First-principles data

MgBr2 (0001) covered by SnSe2 (0001) / r²SCAN+rVV10 with HSE06 band edges / valence band offset (film relative to the substrate): 1.51 eV / conduction band offset (film relative to the substrate): -2.68 eV
monoclinic Ga2O3 (100) covered by hexagonal BN (0001) / r²SCAN+rVV10 with HSE06 band edges / valence band offset (film relative to the substrate): 1.41 eV / conduction band offset (film relative to the substrate): 2.76 eV
Si (100) covered by LiF (100), lattice match 3 / r²SCAN+rVV10 with HSE06 band edges / valence band offset (film relative to the substrate): -5.76 eV / conduction band offset (film relative to the substrate): 4.97 eV
Fd-3m Ge(110) on I-42d ZnGeAs2(110) / r²SCAN+rVV10 with HSE06 band edges / valence band offset (film relative to the substrate): 0.483 eV / conduction band offset (film relative to the substrate): 0.132 eV